First-principles data

## pre-reaction complex of the gas-phase protolysis Ir(CH$_{3}$O)F$_{5}$ + CH$_{3}$OH → Ir(CH$_{3}$O)$_{2}$F$_{4}$ + HF, total spin 3/2
ωB97X-D3(BJ) results
length of the Ir–F bond that is cleaved in the reaction: 2.09 Å
Ir–F Mayer BO (bond cleaved in the reaction): 0.34
length of the H–O bond that is cleaved in the reaction: 1.33 Å
H–O Mayer BO (bond cleaved in the reaction): 0.36
Ir-O internuclear distance for the bond formed in going from reactants to products: 3.74 Å
Mayer bond index of the Ir-O bond that the reaction creates: 0.00